First-principles data

SrPbNd4O8 in Amm2 | DFT-PBE | volume: 16.8 A^3/atom
orthorhombic VWCN in Pmm2, No. 25 | SevenNet-l3i5 (machine-learned potential) | volume: 9.7 A^3/atom
trigonal Hf3Zr3Al6C10 in P-3m1, No. 164, -3% strain applied along the [0001] axis | DFT-PBEsol | volume: 11.7 A^3/atom
rock salt ScBi in Fm-3m, No. 225 | DFT-PBE | volume: 27.7 A^3/atom